First-principles data

With r2SCAN, we obtain for CsB<sub>3</sub>O<sub>5</sub> in P2<sub>1</sub>2<sub>1</sub>2<sub>1</sub> an effective mass of holes in the a direction of 9.0 m_0, a m*<sub>h</sub>,∥c of 12 m_0 and a hole mass along the b-axis of 14 m_0.
Calculations on PbIn2O5 in Cmcm with r2SCAN yield a m*<sub>h</sub>,∥c of 0.39 m_0, a hole mass along the b-axis of 6.5 m_0 and an effective mass of holes in the a direction of 42 m_0.
With r2SCAN, we obtain for CuLaSrSbO<sub>6</sub> in Pc a hole effective mass m<sub>h</sub>* at 4° from the (001) normal of 1.1 m_0, a hole mass along the b-axis of 3.4 m_0 and a m<sub>h</sub> at 4° to [100] of 3.5 m_0.
With r2SCAN+rVV10, we obtain for MgRb<sub>2</sub>GeTe<sub>4</sub> in I-42m a valence-band hole effective mass within the ab plane of 0.77 m_0 and a m*<sub>h</sub>,∥c of 1.1 m_0.
Calculations on LaSr<sub>2</sub>NaSe<sub>4</sub> in P2/m with r2SCAN+rVV10 yield an effective mass of holes in a direction inclined at 5° to [101] of 0.90 m_0, a hole mass along the b-axis of 1.4 m_0 and an effective mass of holes in a direction inclined at 5° to [10−1] of 1.9 m_0.
Calculations on K2BaCeBr8 in Pmmm with r2SCAN+rVV10 yield an effective mass of holes in the a direction of 0.76 m_0, a m*<sub>h</sub>,∥c of 1.0 m_0 and a hole mass along the b-axis of 3.7 m_0.
With r2SCAN+U, we obtain for CoLiRb<sub>2</sub>F<sub>6</sub> in Immm a m*<sub>h</sub>,∥c of 23 m_0, an effective mass of holes in the a direction of 33 m_0 and a hole mass along the b-axis of 39 m_0.
Calculations on LiGeF<sub>5</sub> in C2/c with r2SCAN yield an effective mass of holes in a direction inclined at 7° to [101] of 8.1 m_0, a hole mass along the b-axis of 11 m_0 and an effective mass of holes in a direction inclined at 11° to [10−1] of 43 m_0.